Calculated properties

According to HSE06, the hafnium-hafnium pair (Hf_Al–Hf_Al) in wurtzite aluminum nitride in P6_3mc, hexagonal (charge +1, spin 1/2, about Cs symmetry, nucleus: Al with 4 N at 1.88 to 1.90 Å, 5.34 Å from the atom with the most spin) (remark: the isotropic part lacks core polarization) has a principal ²⁷Al hyperfine coupling of smallest magnitude of 11.3 MHz, an intermediate-magnitude principal value of the ²⁷Al hyperfine tensor of 11.3 MHz and a largest-magnitude principal component of A(²⁷Al) of 13.5 MHz.